Computed values

crystal & symmetry & case & functional & remark & result \\
\hline
monoclinic Ti$_3$Zr$_2$C$_2$N$_3$ & C2/m & Hf$_\text{Zr}$, 25% Hf & SCAN & - & density of electronic states g(E) within roughly 0.4 eV on either side of the Fermi level 0.311 states/eV per atom \\
cubic intermetallic Li$_2$RhGa & F$\bar{4}$3m & - & SCAN+rVV10 & - & density of electronic states g(E) within roughly 0.4 eV on either side of the Fermi level 0.281 states/eV per atom \\
Mo2Ru3Co2 & P3m1 & Ni substituting for Co (site 4 of 4), 8.33% Ni & r2SCAN+rVV10 & - & density of electronic states g(E) within roughly 0.4 eV on either side of the Fermi level 0.935 states/eV per atom; spin polarisation near the Fermi level -19.32 %; net magnetic moment of the simulation cell (spin only) 19.49 μB; highest spin magnetic moment among all atomic sites 2.004 μB \\
cubic intermetallic ZrV$_4$Mo & F$\bar{4}$3m & Cr$_\text{V}$, 1 in 16 & r²SCAN & - & density of electronic states g(E) within roughly 0.4 eV on either side of the Fermi level 1.202 states/eV per atom \\
Pd2In3 & P-3m1 & Pb substituting for In (6-fold site), 5.56% Pb & r²SCAN & - & density of electronic states g(E) within roughly 0.4 eV on either side of the Fermi level 0.276 states/eV per atom \\
monoclinic scandium telluride (Sc$_5$Te$_8$) & C2/m & P$_\text{Te}$ (site 2 of 3), 1 in 16 & GGA-PBEsol & - & density of electronic states g(E) within roughly 0.4 eV on either side of the Fermi level 0.364 states/eV per atom \\
orthorhombic cerium chromium sulfide (CeCrS$_3$) & Pnma & - & MS0 & - & density of electronic states g(E) within roughly 0.4 eV on either side of the Fermi level 0.275 states/eV per atom; spin polarisation near the Fermi level 83.26 %; highest spin magnetic moment among all atomic sites 2.874 μB \\
orthorhombic ordered Ba$_{0.5}$Ca$_{0.5}$Au$_5$ & Pmmm & neutral V$_\text{Au}$ (site 2 of 5), 24-atom cell & r2SCAN+D3(BJ)+SOC & - & density of electronic states g(E) within roughly 0.4 eV on either side of the Fermi level 0.345 states/eV per atom \\
rhombohedral intermetallic Pt$_6$Zn$_8$Al & R$\bar{3}$ & neutral H$_\text{i}$, 30-atom cell & HSE06 & - & density of electronic states g(E) within roughly 0.4 eV on either side of the Fermi level 0.309 states/eV per atom \\
monoclinic intermetallic CaPdAu & C2/m & - & GGA-PBEsol & - & density of electronic states g(E) within roughly 0.4 eV on either side of the Fermi level 0.360 states/eV per atom \\
monoclinic Ge$_{10}$Si$_5$C & Pm & - & GFN1-xTB (tight binding) & - & density of electronic states g(E) within roughly 0.4 eV on either side of the Fermi level 0.123 states/eV per atom \\
tetragonal intermetallic Ti$_2$Mo$_2$Rh & I4/mmm & Hf$_\text{Mo}$, 1 in 10 & WC & - & density of electronic states g(E) within roughly 0.4 eV on either side of the Fermi level 0.613 states/eV per atom \\
Nb3SiC & Cmcm & N substituting for C, 1 in 6 & r²SCAN & - & density of electronic states g(E) within roughly 0.4 eV on either side of the Fermi level 0.427 states/eV per atom \\
CsCl-type CaPd & - & neutral N$_\text{i}$, 32-atom cell & HSE06 & - & density of electronic states g(E) within roughly 0.4 eV on either side of the Fermi level 0.293 states/eV per atom \\
tetragonal intermetallic PdAu$_2$In & I$\bar{4}$m2 & neutral V$_\text{Au}$ (site 2 of 2), 32-atom cell & HSE06 & - & density of electronic states g(E) within roughly 0.4 eV on either side of the Fermi level 0.273 states/eV per atom \\
B20 NiSi & P2$_1$3 & vanadium substituting for nickel, 1 in 16 & GGA-PBEsol & - & density of electronic states g(E) within roughly 0.4 eV on either side of the Fermi level 0.316 states/eV per atom \\
monoclinic Gd$_3$SbO$_3$ & C2/m & - & GGA-PBEsol & not the ground state & density of electronic states g(E) within roughly 0.4 eV on either side of the Fermi level 1.838 states/eV per atom; spin polarisation near the Fermi level -96.03 %; highest spin magnetic moment among all atomic sites 6.818 μB \\
orthorhombic intermetallic Fe$_{16}$Co$_4$Ni$_{11}$Pt & Fmmm & - & GGA-PBEsol & - & density of electronic states g(E) within roughly 0.4 eV on either side of the Fermi level 1.044 states/eV per atom; spin polarisation near the Fermi level -19.56 %; highest spin magnetic moment among all atomic sites 2.584 μB \\
tetragonal scandium rhodium phosphide (Sc$_2$Rh$_5$P$_2$) & P4/mmm & neutral B$_\text{i}$, 36-atom cell & r2SCAN+SOC & - & density of electronic states g(E) within roughly 0.4 eV on either side of the Fermi level 0.458 states/eV per atom \\
rhombohedral Sc$_7$CBr$_{12}$ & R3 & Se$_\text{Br}$ (site 3 of 4), 1 in 24 & HISS & - & density of electronic states g(E) within roughly 0.4 eV on either side of the Fermi level 0.183 states/eV per atom \\
orthorhombic strontium gadolinium oxide (Sr$_2$GdO$_4$) & Pbam & - & GGA-PBEsol & - & density of electronic states g(E) within roughly 0.4 eV on either side of the Fermi level 0.421 states/eV per atom; spin polarisation near the Fermi level 93.73 %; highest spin magnetic moment among all atomic sites 6.609 μB \\
monoclinic lanthanum aluminum germanide (La$_3$Al$_4$Ge$_2$) & C2/m & - & GGA-PBEsol & - & density of electronic states g(E) within roughly 0.4 eV on either side of the Fermi level 0.404 states/eV per atom \\
tetragonal intermetallic Y$_2$Pd$_5$Ag & I4/mmm & Cu$_\text{Ag}$, 1 in 4 & N12 & doubtful & density of electronic states g(E) within roughly 0.4 eV on either side of the Fermi level 0.171 states/eV per atom \\
orthorhombic NiPS & Pca2$_1$ & - & r²SCAN & - & density of electronic states g(E) within roughly 0.4 eV on either side of the Fermi level 0.571 states/eV per atom \\